First-principles data

Crystal & Symmetry & Method & Density [g/cm^3] & E_hull (compound itself excluded from the hull) [meV/atom] & Cohesive energy [eV atom⁻¹] & Density of states at the Fermi level [per eV per atom] \\
\hline
KCo2Ga4 & I4/mmm & DFT-r2SCAN & 5.43 & 193 & 3.11 & 0.38 \\